Calculated properties

Compound, Symmetry, System, Theory, Result
tetragonal HfTi3CN3, P4/mmm, +3% [110] uniaxial strain, r²SCAN, calculated electronic band gap 0.00 eV
pyrochlore Sn2Gd2O7, -, "[110], [001] shear strain component = +5.4%", N12, net magnetization 1.27 μB/atom